Al(CH3CH(CH2)CH3) adsorbed on Al/Ni-terminated NiAl(110)
functional: rev-vdW-DF2
shortest Al–Ni bond length between adsorbate and surface: 2.37 angstrom
d_min(Al_ads-Al_surf): 2.81 angstrom
aluminum–carbon bond length in the adsorbate: 1.98 angstrom
longest carbon-carbon bond length in the adsorbate: 1.54 angstrom